compound & case & theory & remark & change in adsorbate binding energy from the clean surface (positive = weakened, negative = strengthened) [eV] \\
\hline
(CH$_3$)$_3$CNH$_2$(ads) on Ru(0001) with an initial EtCp coverage of 1.9 per nm² & 1.59 nm² cell & rev-vdW-DF2 & this method missed its lab check on clean surfaces; the clean surface's cell may differ in width & 0.35 \\
RuH$_2$(PF$_3$)$_2$/RuAl(100) (Al-terminated, Al precoverage 7.4 nm⁻²) & 1.07 nm² cell & r²SCAN+rVV10//rev-vdW-DF2 & the same calculation in rev-vdW-DF2 missed its lab check on clean surfaces; an adsorbed state may be short-lived & 0.26 \\